Calculated properties

r²SCAN run on Ba-Zn-Sn compound Ba2ZnSn in #11 finished: C46 = -2.7 GPa
r²SCAN run on Sr-Pd-Al compound Sr3Pd4Al7 in #12 finished: C44 = 43.5 GPa, C55 = 39.3 GPa, C66 = 38.9 GPa, C15 = 15.9 GPa, C25 = 8.8 GPa, C35 = 11.4 GPa
r2SCAN+rVV10 run on C7H6NNaO3S2 in P212121 finished: C11 = 20.2 GPa, C12 = 11.5 GPa, C13 = 11.0 GPa, C22 = 32.9 GPa, C23 = 8.9 GPa, C33 = 18.0 GPa
r2SCAN+rVV10 run on Ag2PSe5 in #1 finished: C11 = 70.5 GPa, C12 = 29.4 GPa, C13 = 14.2 GPa, C22 = 59.1 GPa, C23 = 21.2 GPa, C33 = 36.9 GPa
r²SCAN run on Ti-Co-Rh compound Ti3Co2Rh in #123 finished: C11 = 260 GPa, C12 = 139 GPa, C13 = 126 GPa, C33 = 290 GPa, C44 = 82.1 GPa, C66 = 82.9 GPa
r2SCAN+rVV10 run on Ag3PTe4 in #31 finished: C11 = 57.2 GPa, C12 = 35.8 GPa, C13 = 24.2 GPa, C22 = 60.5 GPa, C23 = 34.3 GPa, C33 = 66.7 GPa
r2SCAN+rVV10 run on C12H8Cl2N2Pb in #15 finished: C11 = 16.2 GPa, C12 = 6.4 GPa, C13 = 12.3 GPa, C22 = 27.1 GPa, C23 = 12.1 GPa, C33 = 22.4 GPa
r²SCAN run on Ag6AsS6Sb in #146 finished: C15 = 0.1 GPa
r2SCAN+rVV10 run on Ba2ErCl7 (barium erbium chloride) in #14 finished: C11 = 47.9 GPa, C12 = 26.2 GPa, C13 = 24.4 GPa, C22 = 64.2 GPa, C23 = 33.7 GPa, C33 = 61.3 GPa
r²SCAN run on Ba-Ag-Zn compound Ba2Ag2Zn in #12 finished: C11 = 36.6 GPa, C12 = 20.8 GPa, C13 = 19.8 GPa, C22 = 45.1 GPa, C23 = 21.8 GPa, C33 = 40.2 GPa
r2SCAN+U run on Bi2MgFeO6 (bismuth magnesium iron oxide) in #146 finished: C15 = 1.6 GPa
r²SCAN run on Pt5P2 (platinum phosphide) in #15 finished: C46 = 6.8 GPa
r²SCAN run on AsO4Ta in #2 finished: C11 = 129 GPa, C12 = 34.1 GPa, C13 = 35.1 GPa, C22 = 154 GPa, C23 = 9.6 GPa, C33 = 96.1 GPa
r²SCAN run on Sr-Au-In compound Sr3Au9In2 in #71 finished: C11 = 108 GPa, C12 = 88.2 GPa, C13 = 54.1 GPa, C22 = 96.5 GPa, C23 = 62.1 GPa, C33 = 99.6 GPa
r²SCAN run on Zr-Co compound Zr3Co in #63 finished: C44 = 43.9 GPa, C55 = 44.0 GPa, C66 = 38.6 GPa
r2SCAN+U run on βII-Li2MnO4Si finished: C44 = 37.3 GPa, C55 = 50.8 GPa, C66 = 50.2 GPa
r2SCAN+rVV10 run on AsP in P21/m finished: C11 = 11.1 GPa, C12 = 10.6 GPa, C13 = 12.7 GPa, C22 = 149 GPa, C23 = 26.1 GPa, C33 = 144 GPa
r2SCAN+rVV10 run on C6H5O7PSSn2 in #2 finished: C44 = 19.9 GPa, C55 = 16.2 GPa, C66 = 7.4 GPa, C14 = -5.8 GPa, C15 = -9.9 GPa, C16 = -3.0 GPa
r²SCAN run on BH4NaO4 in #19 finished: C11 = 48.5 GPa, C12 = 24.0 GPa, C13 = 25.9 GPa, C22 = 57.7 GPa, C23 = 30.4 GPa, C33 = 91.7 GPa
r2SCAN+U run on NiPtO4 (nickel platinum oxide) in #65 finished: C11 = 447 GPa, C12 = 43.0 GPa, C13 = 102 GPa, C22 = 255 GPa, C23 = 142 GPa, C33 = 437 GPa
r²SCAN run on Ag2ZrF8 (silver zirconium fluoride) in #164 (remark: elastically unstable) finished: C11 = 68.9 GPa, C12 = 111 GPa, C13 = 36.8 GPa, C33 = 196 GPa, C44 = 11.8 GPa, C14 = 0.2 GPa
r2SCAN+U run on Ba2SrFe2O6 (barium strontium iron oxide) in #139 finished: C11 = 180 GPa, C12 = 121 GPa, C13 = 57.2 GPa, C33 = 171 GPa, C44 = 44.3 GPa, C66 = 105 GPa
r2SCAN+rVV10 run on CaHPO3·H2O in #14 finished: C44 = 14.3 GPa, C55 = 29.2 GPa, C66 = 4.5 GPa, C15 = 0.2 GPa, C25 = -8.0 GPa, C35 = 0.2 GPa
r2SCAN+U run on Ba6Y2Fe4O15 (barium yttrium iron oxide) in #13 finished: C44 = 38.9 GPa, C55 = 51.6 GPa, C66 = 48.1 GPa, C15 = -3.2 GPa, C25 = 1.4 GPa, C35 = -1.6 GPa